Computed values

Task: estimate the r²SCAN+rVV10 result for the TiCl4 adsorption complex on clean Ru(10-10) (1.09 intact molecules per nm²).
Answer: d_min(Ti_ads-Ru_surf) 2.51 Å, d_min(Cl_ads-Ru_surf) 2.39 Å and largest change in Ti-Cl bond length on adsorption 0.348 Å

Q: What does vdW-DF2 give for TiF4 on an initially clean (110) surface of RuAl (1.00 intact molecules per nm²)?
A: The d_min(Ti_ads-Ru_surf) is 2.42 Å.